We ran r²SCAN on a Ga dangling bond (backed by two As and one O) with added F near the interface of Al2O3 on cation-terminated In0.5Ga0.5As(001) (In0.5Ga0.5As side, 0.4 Å from interface 1, i.e. the upper (001) face of In0.5Ga0.5As with cation termination meeting Al2O3) (remark: one site in one model; the site was built around H, so may be tight; a lower structure may be missing; not checked against measurements) and found that its binding energy (positive if bound) relative to interstitial F 6.6 Å into the In0.5Ga0.5As (Fermi level at the VBM of In0.5Ga0.5As) is 1.81 eV, its binding energy (positive if bound) relative to interstitial F 6.6 Å into the In0.5Ga0.5As (Fermi level at mid-gap of In0.5Ga0.5As) is 1.81 eV and its binding energy (positive if bound) relative to interstitial F 6.6 Å into the In0.5Ga0.5As (Fermi level at the CBM of In0.5Ga0.5As) is 1.81 eV.